First-principles data

r2SCAN gives Pd on Ta's site in ferroelectric LiTaO3 (R3c) (remark: the spin is unsure) a unpaired electrons (charge +2) of 3, a unpaired electrons (charge +1) of 2, a unpaired electrons (charge 0) of 1, a unpaired electrons (charge -1) of 0.0, a unpaired electrons (charge -2) of 1 and a unpaired electrons (charge -3) of 2. r2SCAN gives a tantalum substitutional on aluminum in ordered Ga₀.₇₅Al₀.₂₅P (P-43m) (atomically ordered alloy) (remark: the spin is unsure) a unpaired electrons (charge +2) of 0.0, a unpaired electrons (charge +1) of 1, a unpaired electrons (charge 0) of 2, a local moment on the Ta atom (charge +1, in its PAW sphere) of 0.59 μB and a local moment on the Ta atom (charge 0, in its PAW sphere) of 1.09 μB. r²SCAN+rVV10 predicts that a tungsten substitutional on antimony in stibnite Sb₂S₃ (Pnma) (Wyckoff position 4c, coordinated by 5 S at an average distance of 2.70 Å) (remark: the spin is unsure) has a unpaired electrons (charge +3) of 0.0, a unpaired electrons (charge +2) of 1, a unpaired electrons (charge +1) of 2, a unpaired electrons (charge 0) of 3, a unpaired electrons (charge -2) of 3 and a local moment on the W atom (charge +2, in its PAW sphere) of 0.79 μB. r²SCAN+rVV10 predicts that a cadmium substitutional on germanium in cristobalite-like GeSe₂ (I-42d) has a unpaired electrons (charge 0) of 0.0, a unpaired electrons (charge -1) of 1 and a unpaired electrons (charge -2) of 0.0. r2SCAN gives a cadmium substitutional on aluminum in Al₇BN₈ (Cm) (alloy with ordered site occupancy, 4b crystallographic site with 4 adjacent nitrogen atoms, 1.90 Å away on average) a unpaired electrons (charge +3) of 0.0, a unpaired electrons (charge +2) of 1, a unpaired electrons (charge +1) of 0.0, a unpaired electrons (charge 0) of 1 and a unpaired electrons (charge -1) of 0.0. r²SCAN+rVV10 gives a gallium substitutional on molybdenum in 2H-MoTe₂ (P6₃/mmc) (remark: the spin is unsure) a unpaired electrons (charge -2) of 1 and a local moment on the Ga atom (charge -2, in its PAW sphere) of 0.00 μB. r²SCAN+rVV10 predicts that a titanium substitutional on magnesium in ordered Mg₀.₇₅Cd₀.₂₅Te (P-43m) (atomically ordered alloy) (remark: the spin is unsure) has a unpaired electrons (charge +2) of 0.0, a unpaired electrons (charge +1) of 1, a unpaired electrons (charge 0) of 2, a local moment on the Ti atom (charge +1, in its PAW sphere) of 0.96 μB and a local moment on the Ti atom (charge 0, in its PAW sphere) of 1.64 μB. r2SCAN gives interstitial Pd in HfSiO4 (I41/amd) (remark: the spin is unsure; a lower state may be missing) a unpaired electrons (charge +4) of 0.0, a unpaired electrons (charge +3) of 1, a unpaired electrons (charge +1) of 1, a unpaired electrons (charge 0) of 0.0, a unpaired electrons (charge -2) of 0.0 and a unpaired electrons (charge -4) of 0.0. r2SCAN predicts that a scandium substitutional on silicon in α-quartz SiO₂ (P3₂21) has a unpaired electrons (charge +3) of 0.0. r2SCAN predicts that an iron substitutional on germanium in rutile GeO₂ has a unpaired electrons (charge +1) of 3, a unpaired electrons (charge 0) of 2, a unpaired electrons (charge -1) of 5, a local moment on the Fe atom (charge +1, in its PAW sphere) of 2.48 μB, a local moment on the Fe atom (charge 0, in its PAW sphere) of 1.74 μB and a local moment on the Fe atom (charge -1, in its PAW sphere) of 4.16 μB. r2SCAN gives a vanadium substitutional on aluminum in zinc-blende AlP (F-43m) a unpaired electrons (charge +1) of 1, a unpaired electrons (charge 0) of 2, a unpaired electrons (charge -1) of 3, a local moment on the V atom (charge +1, in its PAW sphere) of 1.16 μB, a local moment on the V atom (charge 0, in its PAW sphere) of 1.88 μB and a local moment on the V atom (charge -1, in its PAW sphere) of 2.31 μB. r²SCAN+rVV10 gives a vanadium substitutional on antimony in orthorhombic Sb₂Se₃ (Wyckoff position 4c, coordinated by 5 Se at an average distance of 2.84 Å) a unpaired electrons (charge +2) of 0.0, a unpaired electrons (charge +1) of 1, a unpaired electrons (charge 0) of 2, a unpaired electrons (charge -1) of 3, a local moment on the V atom (charge +1, in its PAW sphere) of 1.37 μB and a local moment on the V atom (charge 0, in its PAW sphere) of 1.96 μB. r2SCAN gives interstitial cobalt in HfO₂ (Pca2₁) (remark: a lower state may be missing) a unpaired electrons (charge -3) of 0.0. r2SCAN predicts that a bismuth substitutional on silicon in Si₂CN₄ (Aea2) has a unpaired electrons (charge +1) of 0.0, a unpaired electrons (charge 0) of 1, a unpaired electrons (charge -1) of 0.0, a unpaired electrons (charge -2) of 1, a unpaired electrons (charge -3) of 0.0 and a local moment on the Bi atom (charge -2, in its PAW sphere) of 0.51 μB. r²SCAN+rVV10 gives a platinum substitutional on arsenic in monoclinic As₂Se₃ (occupying 4e with 3 Se neighbours at an average 2.42 Å) (remark: the spin is unsure) a unpaired electrons (charge +1) of 0.0, a unpaired electrons (charge 0) of 1, a unpaired electrons (charge -1) of 0.0, a unpaired electrons (charge -3) of 0.0 and a local moment on the Pt atom (charge 0, in its PAW sphere) of 0.33 μB. r2SCAN predicts that a hafnium substitutional on gallium in luzonite Ga₀.₇₅Al₀.₂₅As (atomically ordered alloy) has a unpaired electrons (charge +1) of 0.0, a unpaired electrons (charge 0) of 1 and a local moment on the Hf atom (charge 0, in its PAW sphere) of 0.46 μB. r2SCAN predicts that a germanium substitutional on aluminum in ordered In₀.₅Al₀.₅P (P-4m2) has a unpaired electrons (charge +1) of 0.0, a unpaired electrons (charge 0) of 1 and a unpaired electrons (charge -1) of 0.0. r2SCAN gives a potassium substitutional on yttrium in rhombohedral YOF (remark: the spin is unsure) a unpaired electrons (charge +2) of 2, a unpaired electrons (charge +1) of 1, a unpaired electrons (charge -1) of 1, a unpaired electrons (charge -2) of 0.0, a local moment on the K atom (charge +2, in its PAW sphere) of 0.01 μB and a local moment on the K atom (charge +1, in its PAW sphere) of 0.00 μB. r2SCAN predicts that a tantalum substitutional on zirconium in ordered Hf₀.₅Zr₀.₅O₂ (P2₁) (atomically ordered alloy) (remark: the spin is unsure) has a unpaired electrons (charge -3) of 0.0. r²SCAN+rVV10 gives vanadium (V, which isn't a vacancy) on Al's site in In3AlAs4 (P-43m) (an ordered alloy) a unpaired electrons (charge +1) of 1, a unpaired electrons (charge 0) of 2, a local moment on the V atom (charge +1, in its PAW sphere) of 1.34 μB and a local moment on the V atom (charge 0, in its PAW sphere) of 1.94 μB. r²SCAN+rVV10 gives a phosphorus substitutional on selenium in ordered Mg₀.₅Zn₀.₅Se (P-4m2) (atomically ordered alloy) a unpaired electrons (charge +2) of 1, a unpaired electrons (charge 0) of 1, a unpaired electrons (charge -1) of 0.0, a local moment on the P atom (charge +2, in its PAW sphere) of 0.29 μB and a local moment on the P atom (charge 0, in its PAW sphere) of 0.29 μB. r2SCAN gives a palladium substitutional on zinc in ZnSe (remark: the spin is unsure) a unpaired electrons (charge 0) of 2, a unpaired electrons (charge -1) of 1, a local moment on the Pd atom (charge 0, in its PAW sphere) of 0.90 μB and a local moment on the Pd atom (charge -1, in its PAW sphere) of 0.58 μB. r²SCAN+rVV10 predicts that interstitial molybdenum in rhombohedral Bi₂Te₃ (remark: the spin is unsure; a lower state may be missing) has a unpaired electrons (charge +3) of 3 and a local moment on the Mo atom (charge +3, in its PAW sphere) of 2.46 μB. r2SCAN gives interstitial ruthenium in ordered Mg₀.₂₅Zn₀.₇₅Se (P-43m) (atomically ordered alloy) (remark: the spin is unsure; a lower state may be missing) a unpaired electrons (charge +2) of 0.0, a unpaired electrons (charge +1) of 1, a unpaired electrons (charge 0) of 2, a local moment on the Ru atom (charge +1, in its PAW sphere) of 0.87 μB and a local moment on the Ru atom (charge 0, in its PAW sphere) of 1.71 μB. r2SCAN predicts that interstitial gold in rutile MgF₂ (P4₂/mnm) (remark: the spin is unsure; a lower state may be missing; the guest may have taken a host atom's site) has a unpaired electrons (charge +3) of 0.0, a unpaired electrons (charge +2) of 1 and a local moment on the Au atom (charge +2, in its PAW sphere) of 0.65 μB. r²SCAN+rVV10 predicts that interstitial Ru in Bi3SbTe6 (R-3m) (an ordered alloy) (remark: the spin is unsure; a lower state may be missing) has a unpaired electrons (charge +2) of 0.0, a unpaired electrons (charge +1) of 1, a unpaired electrons (charge 0) of 2, a unpaired electrons (charge -2) of 0.0, a local moment on the Ru atom (charge +1, in its PAW sphere) of 0.50 μB and a local moment on the Ru atom (charge 0, in its PAW sphere) of 1.04 μB. r2SCAN predicts that interstitial palladium in ordered In₀.₂₅Al₀.₇₅P (P-43m) (atomically ordered alloy) (remark: the spin is unsure; a lower state may be missing) has a unpaired electrons (charge +1) of 1, a unpaired electrons (charge 0) of 0.0 and a local moment on the Pd atom (charge +1, in its PAW sphere) of 0.22 μB. r2SCAN gives W on Al's site in MgAl2O4 spinel (Fd-3m) (remark: the spin is unsure) a unpaired electrons (charge +3) of 0.0, a unpaired electrons (charge +2) of 1, a unpaired electrons (charge +1) of 2, a unpaired electrons (charge 0) of 3, a unpaired electrons (charge -1) of 2 and a local moment on the W atom (charge +2, in its PAW sphere) of 0.85 μB. r2SCAN gives interstitial Ag in GaAl7N8 (Cm) (an ordered alloy) (remark: the spin is unsure; a lower state may be missing) a unpaired electrons (charge +2) of 1, a unpaired electrons (charge +1) of 0.0, a unpaired electrons (charge -1) of 0.0 and a local moment on the Ag atom (charge +2, in its PAW sphere) of 0.15 μB.